Calculated properties

FeInF6 (R-3m) by r²SCAN (remark: not the ground state) => total magnetic moment per atom 0.62 μB per atom